Pt4Si5Ge3 (P-43m) by DFT (r2SCAN) => average DOS within approximately ±0.4 eV of the Fermi level 0.312 states/eV per atom, max. Γ phonon freq. (computed cell) 360.8 cm-1, energy relative to the composition-weighted average of PtSi2 and PtGe2 in their Fm-3m forms 25.11 meV/atom
La2AgP2O (C2/m) by optB88-vdW (remark: doubtful: the gap is so narrow that the bands may be inverted) => electron effective mass 0.33 m0
MgMnC2O6 (R-3), under biaxial strain of -1.5% in the (10-10) plane by DFT (LDA) => calculated bandgap energy 2.35 eV
In2C3 (C2/m) by hybrid DFT (HSE06) => E_form 0.86 eV atom⁻¹
WMoSn (I4/mmm), at 4.5 GPa by DFT (r2SCAN) => a-axis lattice constant 3.172 Å, unit-cell parameter c 21.75 Å, mass density 12.10 g/cc, mean nearest-neighbour distance 2.709 Å, smallest first-neighbour distance of tin 2.803 Å, maximum distance from Sn to its first-shell neighbors 3.218 Å
SrMgScPt2 (F222) by DFT (r2SCAN) => average DOS within approximately ±0.4 eV of the Fermi level 0.487 states/eV per atom
NiCu2Al4 (I4/mmm) by hybrid DFT (HSE06) => average DOS within approximately ±0.2 eV of the Fermi level 0.186 states/eV per atom
HfSn2PtS8 (C2/m), under biaxial strain of -1.5% in the (100) plane by PET-OMAD-S (machine-learned potential) => E_strain 2.205 meV/atom, half-trace of the in-plane stress tensor (compression negative) -1.109 GPa
CClF3 (Cmc21) by BLYP+D3(BJ) => lowest q = 0 optical phonon frequency ν_opt (minus sign if imaginary) -33.13 cm-1
Cd5ZnSe4Te2 (P3m1) by PET-OMat-S (machine-learned potential) (remark: without LO-TO splitting) => highest Γ-point phonon frequency 203 cm-1
Sn3SeS5 (P3m1), under biaxial strain of -0.75% in the (0001) plane by GW (G0W0 from HSE06) => calculated bandgap energy 1.89 eV
ordered AlAs0.25Sb0.75 (P3m1) by DFT (LDA) => G_Hill 31.23 GPa, E_Hill 79.81 GPa, elastic tensor component C11 105.4 GPa, elastic tensor component C12 40.81 GPa, elastic tensor component C13 30.58 GPa